{"formula": "bare tungsten(110)", "case": "trichloro(cyclopentadienyl)hafnium adsorbed on a full inhibitor layer of butanethiol (bound by BuSH → C4H9* + S* + ½ H2; 2.7 per nm²), less one molecule per cell,, A = 1.48 nm² per cell", "xc": "transition-state theory on r²SCAN+rVV10", "remark": "not checked against measurements; with estimated vibrations", "Arrhenius activation energy E_a,des for desorption of the intact molecule, T = 250 °C [eV]": 1.76, "log10 of the attempt frequency for molecular desorption in s⁻¹ at 250 °C": 18.7, "base-10 logarithm of the rate constant for desorption of the intact molecule in s⁻¹ at 150 °C": -2.3, "base-10 logarithm of the rate constant for desorption of the intact molecule in s⁻¹ at 250 °C": 1.7, "base-10 logarithm of the rate constant for desorption of the intact molecule in s⁻¹ at 350 °C": 4.4}
{"formula": "amorphous Al₂O₃ with 7.2 OH per 100 Å² of surface", "case": "imidazole adsorbed, A = 1.11 nm² per cell", "xc": "transition-state theory on rev-vdW-DF2//r²SCAN+rVV10", "remark": "not checked against measurements; one patch of a glass that a learned potential made; the slab has a lower form", "Arrhenius activation energy E_a,des for desorption of the intact molecule, T = 250 °C [eV]": 1.32, "base-10 logarithm of the rate constant for desorption of the intact molecule in s⁻¹ at 150 °C": 1.5, "base-10 logarithm of the rate constant for desorption of the intact molecule in s⁻¹ at 250 °C": 4.5, "base-10 logarithm of the rate constant for desorption of the intact molecule in s⁻¹ at 350 °C": 6.6, "base-10 logarithm of the rate constant for desorption of the intact molecule in s⁻¹ at 450 °C": 8.0}
{"formula": "bare Mo(110)", "case": "diethylzinc adsorbed on a full inhibitor layer of aniline (bound by aniline → C6H6N* + ½ H2; 2.6 per nm²), less one molecule per cell,, 1.54 nm² cell", "xc": "transition-state theory on optB88-vdW//r²SCAN+rVV10", "remark": "not checked against measurements; with estimated vibrations", "Arrhenius activation energy E_a,des for desorption of the intact molecule, T = 250 °C [eV]": 1.63, "base-10 logarithm of the rate constant for desorption of the intact molecule in s⁻¹ at 150 °C": -1.6, "base-10 logarithm of the rate constant for desorption of the intact molecule in s⁻¹ at 250 °C": 2.1, "base-10 logarithm of the rate constant for desorption of the intact molecule in s⁻¹ at 350 °C": 4.6}
{"formula": "amorphous Si₃N₄ with 4.3×10¹⁴ cm⁻² NH₂ and 4.3×10¹⁴ cm⁻² NH", "case": "AsH3 adsorbed, A = 1.16 nm² per cell", "xc": "transition-state theory on ωB97M-V//r²SCAN+rVV10", "remark": "not checked against measurements; one patch of a glass that a learned potential made; the slab has a lower form", "Arrhenius activation energy E_a,des for desorption of the intact molecule, T = 250 °C [eV]": 0.30, "base-10 logarithm of the rate constant for desorption of the intact molecule in s⁻¹ at 150 °C": 11.3, "base-10 logarithm of the rate constant for desorption of the intact molecule in s⁻¹ at 250 °C": 12.0, "base-10 logarithm of the rate constant for desorption of the intact molecule in s⁻¹ at 350 °C": 12.4, "base-10 logarithm of the rate constant for desorption of the intact molecule in s⁻¹ at 450 °C": 12.7}
{"formula": "amorphous SiO₂ dried to 1.4 free OH per nm², with strained Si atoms exposed", "case": "Ge2H6 adsorbed, A = 1.45 nm² per cell", "xc": "transition-state theory on optB88-vdW//r²SCAN+rVV10", "remark": "not checked against measurements; one patch of a glass that a learned potential made; the slab has a lower form", "Arrhenius activation energy E_a,des for desorption of the intact molecule, T = 250 °C [eV]": 0.57, "base-10 logarithm of the rate constant for desorption of the intact molecule in s⁻¹ at 150 °C": 9.2, "base-10 logarithm of the rate constant for desorption of the intact molecule in s⁻¹ at 250 °C": 10.5, "base-10 logarithm of the rate constant for desorption of the intact molecule in s⁻¹ at 350 °C": 11.4, "base-10 logarithm of the rate constant for desorption of the intact molecule in s⁻¹ at 450 °C": 12.0}
{"formula": "amorphous HfO₂ with 6.7 OH per 100 Å² of surface", "case": "MoO2Cl2 adsorbed on a full inhibitor layer of (dimethylamino)trimethylsilane (bound by SiMe3(NMe2) + H* → SiC3H9* + C2H7N; 2.5 per nm²), A = 1.19 nm² per cell", "xc": "transition-state theory on rev-vdW-DF2//r²SCAN+rVV10", "remark": "not checked against measurements; one patch of a glass that a learned potential made; with estimated vibrations", "Arrhenius activation energy E_a,des for desorption of the intact molecule, T = 400 °C [eV]": 0.78, "base-10 logarithm of the rate constant for desorption of the intact molecule in s⁻¹ at 250 °C": 10.3, "base-10 logarithm of the rate constant for desorption of the intact molecule in s⁻¹ at 400 °C": 12.0, "base-10 logarithm of the rate constant for desorption of the intact molecule in s⁻¹ at 550 °C": 13.0}
{"formula": "amorphous Ta2O5 with 4.7 OH per nm²", "case": "MoCl5 adsorbed on a full inhibitor layer of butanethiol (bound by BuSH + OH* → C4H9S* + H2O; 3.1 per nm²), 1.27 nm² cell", "xc": "transition-state theory on rev-vdW-DF2//r²SCAN+rVV10", "remark": "not checked against measurements; one patch of a glass that a learned potential made; other bonds change too; the slab has a lower form; with estimated vibrations", "Arrhenius activation energy E_a,des for desorption of the intact molecule, T = 400 °C [eV]": 1.10, "base-10 logarithm of the rate constant for desorption of the intact molecule in s⁻¹ at 250 °C": 6.3, "base-10 logarithm of the rate constant for desorption of the intact molecule in s⁻¹ at 400 °C": 8.7, "base-10 logarithm of the rate constant for desorption of the intact molecule in s⁻¹ at 550 °C": 10.2}
{"formula": "bare copper(111)", "case": "benzenethiol adsorbed, A = 0.88 nm² per cell", "xc": "transition-state theory on optB88-vdW//r²SCAN+rVV10", "remark": "not checked against measurements", "Arrhenius activation energy E_a,des for desorption of the intact molecule, T = 250 °C [eV]": 0.87, "base-10 logarithm of the rate constant for desorption of the intact molecule in s⁻¹ at 150 °C": 6.7, "base-10 logarithm of the rate constant for desorption of the intact molecule in s⁻¹ at 250 °C": 8.7, "base-10 logarithm of the rate constant for desorption of the intact molecule in s⁻¹ at 350 °C": 10.1, "base-10 logarithm of the rate constant for desorption of the intact molecule in s⁻¹ at 450 °C": 11.0}
{"formula": "TiN(111) with a full monolayer of O at the next-layer N lattice sites and 1/3 ML H bonded to O", "case": "(ethylcyclopentadienyl)(pyrrolyl)ruthenium adsorbed, A = 0.93 nm² per cell", "xc": "transition-state theory on rev-vdW-DF2//r²SCAN+rVV10", "remark": "not checked against measurements", "Arrhenius activation energy E_a,des for desorption of the intact molecule, T = 250 °C [eV]": 1.16, "base-10 logarithm of the rate constant for desorption of the intact molecule in s⁻¹ at 150 °C": 4.9, "base-10 logarithm of the rate constant for desorption of the intact molecule in s⁻¹ at 250 °C": 7.5, "base-10 logarithm of the rate constant for desorption of the intact molecule in s⁻¹ at 350 °C": 9.3, "base-10 logarithm of the rate constant for desorption of the intact molecule in s⁻¹ at 450 °C": 10.6}
{"formula": "bare ruthenium(0001)", "case": "tetrakis(ethylmethylamido)hafnium adsorbed on a full inhibitor layer of acetylacetone (enol) (bound by Hacac → C5H7O2* + ½ H2; 2.5 per nm²), A = 1.57 nm² per cell", "xc": "transition-state theory on optB88-vdW//r²SCAN+rVV10", "remark": "not checked against measurements; with estimated vibrations", "Arrhenius activation energy E_a,des for desorption of the intact molecule, T = 250 °C [eV]": 1.31, "base-10 logarithm of the rate constant for desorption of the intact molecule in s⁻¹ at 150 °C": 4.9, "base-10 logarithm of the rate constant for desorption of the intact molecule in s⁻¹ at 250 °C": 7.9, "base-10 logarithm of the rate constant for desorption of the intact molecule in s⁻¹ at 350 °C": 9.9}